First-principles data

amorphous SiO2 surface bearing 4.1 OH groups per nm², inhibitor layer of acetic acid (bound by AcOH + OH* → C2H3O2* + H2O), supercell area 1.45 nm², surface density 0.7 molecules per nm²
functional: r2SCAN+rVV10
remark: one patch of a glass that a learned potential made; the slab has a lower form
fractional surface coverage by the molecules' van der Waals spheres: 0.14
D_max of the openings in the layer: 11.4 Å
average layer height above the surface, taken at the molecules' uppermost atoms: 2.2 Å